InKC$_{2}$O$_{6}$ [R$\bar{3}$] | DFT (PBEsol) | V/N: 13.2 Å^3/atom
BiCuOTe [P4/nmm], +1.5% uniaxial deformation along [100], cell otherwise fixed | hybrid DFT (HSE06) | energy relative to the unstrained structure: 1.887 meV atom⁻¹ | σ (uniaxial, tension positive): 2.042 GPa
K2MgSiS4 [I-42m] | DD-r²SCANH | theoretical direct gap E$_{g}$,dir: 6.088 eV
Cu$_{2}$SrO$_{3}$ [Pmmn], -1% uniaxial deformation along [001] | HSE12s | theoretical band gap: 0.00 eV
VTiSiC3 [P3m1] | hybrid DFT (HSE06) | theoretical band gap: 0.00 eV
SrMg2InSn [I4mm] | DFT (PBEsol) (remark: without LO-TO splitting) | maximum zone-center phonon frequency (no LO-TO splitting): 237 cm⁻¹
CuHf2Sb3 [P-4m2] | PET-OMat-S (machine-learned potential) (remark: without LO-TO splitting) | maximum zone-center phonon frequency (no LO-TO splitting): 161 cm⁻¹
AlGa$_{4}$N$_{5}$ [I$\bar{4}$] | DFT (r2SCAN) | average ε$_{∞}$: 5.185 | n$_{∞}$ (orientational average): 2.277 | optical birefringence (extraordinary minus ordinary): 0.000 [experimental value: Al0.2Ga0.8N (alloy, P63mc): electronic permittivity 4.65 (film, along c, strained on GaN, infrared reflectance fit)]
AlGa$_{2}$InSb$_{3}$As [P1] | HISS | conduction-band effective mass: 0.14 m_e
AlIn$_{4}$N$_{3}$Sb$_{2}$ [Cm] | PET-OMat-S (machine-learned potential) | formation enthalpy: -0.01 eV per atom
Zn7S4Te3 [R3m] | DFT (PBEsol) (remark: without LO-TO splitting) | maximum zone-center phonon frequency (no LO-TO splitting): 327 cm⁻¹
In$_{2}$TlCsCl$_{4}$ [P2/m] | DFT (PBEsol) | V/N: 33.5 Å^3/atom
PtTe5 [Cmmm], at 3 GPa | r²SCAN+rVV10 | lowest zone-center optical phonon frequency (negative if imaginary): 32.81 cm⁻¹
Co2RuSi2 [I4/mmm], -1% biaxial strain in the (001) plane | hybrid DFT (HSE06) (remark: without LO-TO splitting) | maximum zone-center phonon frequency (no LO-TO splitting): 549 cm⁻¹
WV$_{7}$ [I4/mmm] | WC | D(E) averaged from about 0.2 eV below to about 0.2 eV above E$_{F}$: 1.580 states/eV per atom
Ga$_{2}$InN$_{2}$Sb [P1] | DFT (PBEsol) (remark: doubtful: it relaxed to a cell whose proportions differ from the given one's by over 8%) | theoretical band gap: 0.00 eV
Nb$_{6}$C$_{3}$N$_{2}$ [C2/m] | PET-OMAD-S (machine-learned potential) | V/N: 11.7 Å^3/atom
Zn$_{2}$SrBa$_{2}$ [P$\bar{3}$m1] | MACE-MPA-0 (machine-learned potential) | bulk modulus K: 19 GPa
BiYLi$_{2}$Te$_{4}$ [P2/m] | DFT (PBEsol) | low-frequency dielectric constant: 39.2
SnSi5C6 [P-4m2] | r²SCAN+D3(BJ) | V/N: 11.1 Å^3/atom
CuIr [R$\bar{3}$m] | DFT-LDA | V/N: 12.6 Å^3/atom
perovskite potassium trifluorozincate, +3% (001) biaxial strain, out-of-plane dimension fixed | DFT (PBEsol) | theoretical band gap: 3.49 eV
AlAg2InO4 [P-3m1] | DFT (PBEsol) | V/N: 12.7 Å^3/atom
SnInNi$_{2}$ [P4/mmm] | SCAN | D(E) averaged from about 0.4 eV below to about 0.4 eV above E$_{F}$: 0.340 states/eV per atom